Calculated properties

Compound; Theory; Remark; Result
a-Ge5Se63S32; r2SCAN+rVV10; a learned potential made the glass; "harmonic cV at 100 K 0.254 J/g·K; harmonic cV at 150 K 0.306 J/g·K; harmonic cV at 200 K 0.336 J/g·K; harmonic cV at 250 K 0.353 J/g·K; harmonic cV at room temperature 0.363 J/g·K; harmonic cV at 400 K 0.375 J/g·K"
amorphous 37.9Nb2O5-62.1SiO2 (mol%); r2SCAN+rVV10; "a learned potential made the glass; the cells have voids"; "harmonic cV at 500 K 0.683 J/g·K; harmonic cV at 600 K 0.717 J/g·K"
amorphous Sn48Zn37Ge15 oxide; r2SCAN+rVV10; a learned potential made the glass; "harmonic cV at 100 K 0.184 J/g·K; harmonic cV at 150 K 0.269 J/g·K; harmonic cV at 200 K 0.335 J/g·K; harmonic cV at 250 K 0.385 J/g·K; harmonic cV at room temperature 0.422 J/g·K; harmonic cV at 400 K 0.469 J/g·K"
amorphous 53.4SnO2-30.4ZnO-11.5ZrO2-4.7In2O3 (mol%); r2SCAN+rVV10; a learned potential made the glass; "harmonic cV at 100 K 0.176 J/g·K; harmonic cV at 150 K 0.259 J/g·K; harmonic cV at 200 K 0.323 J/g·K; harmonic cV at 250 K 0.371 J/g·K; harmonic cV at room temperature 0.405 J/g·K; harmonic cV at 400 K 0.449 J/g·K"
a-B0.64Si0.19Al0.17O0.638N0.638; r2SCAN+rVV10; a learned potential made the glass; "harmonic cV at 500 K 1.14 J/g·K; harmonic cV at 600 K 1.24 J/g·K"
amorphous B57Si43 at 2.421 g/cm³; r2SCAN+rVV10; a learned potential made the glass; "harmonic cV at 500 K 1.14 J/g·K; harmonic cV at 600 K 1.20 J/g·K"
a-Al0.58Si0.42O1.286N0.282; r2SCAN+rVV10; a learned potential made the glass; "harmonic cV at 100 K 0.226 J/g·K; harmonic cV at 150 K 0.389 J/g·K; harmonic cV at 200 K 0.534 J/g·K; harmonic cV at 250 K 0.655 J/g·K; harmonic cV at room temperature 0.755 J/g·K; harmonic cV at 400 K 0.899 J/g·K"
amorphous 72.9Nb2O5-14Ta2O5-13.1TiO2 (mol%); r2SCAN+rVV10; a learned potential made the glass; "harmonic cV at 100 K 0.187 J/g·K; harmonic cV at 150 K 0.281 J/g·K; harmonic cV at 200 K 0.354 J/g·K; harmonic cV at 250 K 0.409 J/g·K; harmonic cV at room temperature 0.449 J/g·K; harmonic cV at 400 K 0.503 J/g·K"
amorphous Zn42Ga30Sn14W14 oxide; r2SCAN+rVV10; a learned potential made the glass; "harmonic cV at 100 K 0.191 J/g·K; harmonic cV at 150 K 0.274 J/g·K; harmonic cV at 200 K 0.337 J/g·K; harmonic cV at 250 K 0.385 J/g·K; harmonic cV at room temperature 0.420 J/g·K; harmonic cV at 400 K 0.467 J/g·K"
amorphous 73.4SiO2-20.3B2O3-6.3Al2O3 (mol%); r2SCAN+rVV10; a learned potential made the glass; "harmonic cV at 500 K 1.04 J/g·K; harmonic cV at 600 K 1.11 J/g·K"
amorphous In71Si29 oxide; r2SCAN+rVV10; a learned potential made the glass; "harmonic cV at 500 K 0.494 J/g·K; harmonic cV at 600 K 0.514 J/g·K"
a-Si0.89B0.06Al0.05O0.873N0.714; r2SCAN+rVV10; a learned potential made the glass; "harmonic cV at 500 K 0.976 J/g·K; harmonic cV at 600 K 1.05 J/g·K"
amorphous 19.8Ta2O5-37.1WO3-22.8BaO-20.4TiO2 (mol%); r2SCAN+rVV10; a learned potential made the glass; "harmonic cV at 100 K 0.154 J/g·K; harmonic cV at 150 K 0.215 J/g·K; harmonic cV at 200 K 0.261 J/g·K; harmonic cV at 250 K 0.297 J/g·K; harmonic cV at room temperature 0.324 J/g·K; harmonic cV at 400 K 0.361 J/g·K"
amorphous Lu37Hf34Ti29 oxide; r2SCAN+rVV10; a learned potential made the glass; "harmonic cV at 500 K 0.373 J/g·K; harmonic cV at 600 K 0.385 J/g·K"
amorphous 48.8Nb2O5-31.5TiO2-8.7Al2O3-11SiO2 (mol%); r2SCAN+rVV10; a learned potential made the glass; "harmonic cV at 100 K 0.209 J/g·K; harmonic cV at 150 K 0.324 J/g·K; harmonic cV at 200 K 0.416 J/g·K; harmonic cV at 250 K 0.486 J/g·K; harmonic cV at room temperature 0.539 J/g·K; harmonic cV at 400 K 0.610 J/g·K"
amorphous Si77H23 at 2.113 g/cm³; r2SCAN+rVV10; a learned potential made the glass; "harmonic cV at 100 K 0.310 J/g·K; harmonic cV at 150 K 0.483 J/g·K; harmonic cV at 200 K 0.623 J/g·K; harmonic cV at 250 K 0.727 J/g·K; harmonic cV at room temperature 0.801 J/g·K; harmonic cV at 400 K 0.896 J/g·K"